First-principles data

Compound	Space group	Theory	Result
KFr3F4	Cmmm, no. 65	HSE06 hybrid DFT	theoretical energy gap 6.15 eV
InIrLa2	P4/mmm, no. 123	r2SCAN meta-GGA	free-carrier plasma frequency 4.24 eV; rms electron group velocity at EF 5.30 ×10⁵ m/s; ρ0 × λ 15.7 ×10⁻¹⁶ Ω m²; ωp,min 3.15 eV; highest plasma frequency ωp in any direction 4.69 eV; ρλ along the most favorable axis 12.8 ×10⁻¹⁶ Ω m²
AuTaF6	R-3	r2SCAN shifted to the HSE06 gap + SOC	zero-frequency electronic refractive index 1.61; ε_inf 2.61; index of refraction n for 589 nm light 1.64; birefringence in the long-wavelength limit 0.043; birefringence value (Δn) at λ = 589 nm 0.052; Abbe number 28
Co2O5P	I41/amd, no. 141	r2SCAN meta-GGA	average spin moment per Co atom including induced moments 3.2 μ_B